First-principles data

Crystal & System & Method & Remark & Initial-state ΔBE(Ga 1s) vs. the Ga mean in the defect-free film [eV] & Ga 1s binding energy shift without final-state effects, relative to the same atom in the absence of the defect [eV] \\
\hline
amorphous Ga-Zn oxide (Ga:Zn = 2:1) & Ga atom (bonded to 5 O; 2.58 Å from the defect) at interstitial H (charge -1; as a hydroxyl; nearest metals Ga at 2.4 Å, Ga at 2.6 Å, Ga at 2.8 Å, Ga at 2.9 Å and Ga at 3.1 Å) & r²SCAN & not checked against measurements; a learned potential made the glass; metals trap two of the electrons; without the cell's charged background, about 0.2 eV higher per unit of positive charge; with the core hole its sign may differ & 0.20 & 0.04 \\
amorphous gallium-zinc oxide (5:1 Ga:Zn) & Ga atom (bonded to 4 O; 3.86 Å from the defect) at interstitial H (charge +1; as a hydroxyl; nearest metals Ga at 2.3 Å, Ga at 2.4 Å, Ga at 2.5 Å, Ga at 2.6 Å and Ga at 3.4 Å) & r²SCAN & not checked against measurements; a learned potential made the glass; includes a lasting rearrangement of the glass; without the cell's charged background, about 0.2 eV higher per unit of positive charge; with the core hole its sign may differ & 0.33 & -0.02 \\
non-crystalline In–Ga–Zn oxide with [In]:[Ga]:[Zn] = 3:1:1 & Ga atom (neighbours O at 1.83, 1.88 and 1.88 Å; H at 1.63 Å; nearest metal Ga at 3.14 Å; 1.63 Å from the defect) at an O vacancy holding two H (charge 0; as two H on metals; the missing O was bonded to 2 In and 1 Ga; nearest metals In at 1.8 Å, Ga at 2.0 Å, In at 2.9 Å, Zn at 3.1 Å and In at 3.3 Å) & r²SCAN & not checked against measurements; a learned potential made the glass; includes a lasting rearrangement of the glass; with the core hole its sign may differ & 0.61 & 0.43 \\
amorphous gallium-zinc oxide (1:1 Ga:Zn) & Ga atom (bonded to 4 O; 3.49 Å from the defect) at an O vacancy (charge +2; the missing O was bonded to 2 Ga and 1 Zn; nearest metals Ga at 2.7 Å, Ga at 3.2 Å, Ga at 3.3 Å, Zn at 3.4 Å and Ga at 3.5 Å) & r²SCAN & not checked against measurements; a learned potential made the glass; includes a lasting rearrangement of the glass; without the cell's charged background, about 0.2 eV higher per unit of positive charge; with the core hole its sign may differ & -0.23 & -0.22 \\
amorphous Ga$_2$O$_3$ (a-Ga$_2$O$_3$) & Ga atom (bonded to 3 O and 1 H; to 4 O without the defect; 1.75 Å from the defect) at an O vacancy holding two H (charge 0; as two H on metals; the missing O was bonded to 3 Ga; nearest metals Ga at 1.8 Å, Ga at 1.9 Å, Ga at 2.0 Å, Ga at 2.8 Å and Ga at 3.2 Å) & r²SCAN & not checked against measurements; a learned potential made the glass; with the core hole its sign may differ & 0.29 & 0.53 \\
amorphous In-Ga oxide (In:Ga = 1:2) & Ga atom (bonded to 4 O; 3.43 Å from the defect) at an O vacancy holding one H (charge -1; as H on metal; the missing O was bonded to 2 In and 2 Ga; nearest metals In at 1.8 Å, Ga at 2.0 Å, In at 2.1 Å, Ga at 2.5 Å and Ga at 3.7 Å) & r²SCAN & not checked against measurements; a learned potential made the glass; metals trap two of the electrons, and in HSE06 such forms are almost never as stable as charge +1; without the cell's charged background, about 0.2 eV higher per unit of positive charge; with the core hole its sign may differ & 0.13 & -0.05 \\
non-crystalline In–Ga–Zn oxide with [In]:[Ga]:[Zn] = 1:4:1 & Ga atom (bonded to 4 O; 3.68 Å from the defect) at interstitial H (charge -1; as H on metal; nearest metals Ga at 1.6 Å, Zn at 2.4 Å, Ga at 2.8 Å, Zn at 2.9 Å and Ga at 3.0 Å) & r²SCAN & not checked against measurements; a learned potential made the glass; usually not the lowest form at this charge; without the cell's charged background, about 0.2 eV higher per unit of positive charge; with the core hole its sign may differ & -0.63 & -0.06 \\
non-crystalline In–Ga–Zn oxide with [In]:[Ga]:[Zn] = 2:1:1 & Ga atom (bonded to 4 O; 3.62 Å from the defect) at an O vacancy holding one H (charge -1; as H on metal; the missing O was bonded to 1 In, 1 Ga and 1 Zn; nearest metals Zn at 1.5 Å, Ga at 1.8 Å, In at 2.0 Å, Ga at 2.7 Å and Zn at 3.5 Å) & r²SCAN & not checked against measurements; a learned potential made the glass; the structure isn't a minimum in HSE06; it may ionize in a larger cell; metals trap two of the electrons, and in HSE06 such forms are almost never as stable as charge +1; without the cell's charged background, about 0.2 eV higher per unit of positive charge; with the core hole its sign may differ & 0.15 & -0.07 \\
amorphous indium-gallium oxide (1:5 In:Ga) & Ga atom (bonded to 3 O and 1 H; to 4 O without the defect; 1.71 Å from the defect) at an O vacancy holding two H (charge +2; as one H on metal and a hydroxyl; the missing O was bonded to 3 Ga; nearest metals Ga at 1.9 Å, Ga at 1.9 Å, Ga at 3.1 Å, Ga at 3.8 Å and Ga at 3.9 Å) & r²SCAN & not checked against measurements; a learned potential made the glass; without the cell's charged background, about 0.2 eV higher per unit of positive charge; with the core hole its sign may differ & 0.96 & 0.57 \\
amorphous gallium-zinc oxide (1:2 Ga:Zn) & Ga atom (bonded to 4 O; 3.39 Å from the defect) at an O vacancy (charge 0; the missing O was bonded to 1 Ga and 3 Zn; nearest metals Ga at 1.4 Å, Zn at 2.0 Å, Zn at 2.4 Å, Zn at 2.5 Å and Ga at 3.4 Å) & r²SCAN & not checked against measurements; a learned potential made the glass; includes a lasting rearrangement of the glass; with the core hole its sign may differ & -0.53 & -0.52 \\
non-crystalline In–Ga–Zn oxide with [In]:[Ga]:[Zn] = 1:1:2 & Ga atom (bonded to 4 O; 3.83 Å from the defect) at an O vacancy (charge 0; the missing O was bonded to 1 In and 2 Zn; nearest metals Zn at 1.6 Å, Zn at 1.6 Å, In at 2.1 Å, Zn at 2.8 Å and In at 3.0 Å) & r²SCAN & not checked against measurements; a learned potential made the glass; with the core hole its sign may differ & 0.20 & -0.04 \\
InGaZnO$_4$ (amorphous, low density, 4.75 g/cm³) & Ga atom (bonded to 4 O; 3.30 Å from the defect) at an O vacancy with one H 4.1 Å away (charge +1; as H on metal; the missing O was bonded to 2 Ga and 1 Zn; the metals nearest to the vacant site are Zn at 2.0 Å, Ga at 2.5 Å, Ga at 3.3 Å, In at 3.6 Å and In at 3.7 Å) & r²SCAN & not checked against measurements; a learned potential made the glass; includes a lasting rearrangement of the glass; without the cell's charged background, about 0.2 eV higher per unit of positive charge; with the core hole its sign may differ & 0.41 & -0.05 \\